* free-standing α-Al2O3 in the corundum structure (R-3c, (0001) slab, thickness = 7 cation layers), indexed on a 4.8 × 4.8 × 13.0 Å cell, 2×2 cell, bare, doped with 1 Y for Al per 78 Å² cell, dopants in the second cation layer: one-shot HSE06 on r2SCAN+rVV10 orbitals and geometries (remark: the same calculation in r2SCAN+rVV10 missed its lab check) E_seg (vs. film center, negative = favorable) -0.131 eV per Y
* a free-standing (101) film of 6 cation layers cut from tetragonal (P42/nmc) HfO2, indexed on a 3.6 × 3.6 × 5.2 Å cell, bare, doped with 2 Y for Hf and 1 O vacancy per 45 Å² cell, dopants in the outermost cation layer: PBEsol on r2SCAN+rVV10 geometries (remark: the same calculation in r2SCAN+rVV10 missed its lab check; the doped film is only metastable; the doped film is only metastable with the dopants in the middle) E_seg (vs. film center, negative = favorable) -0.595 eV per Y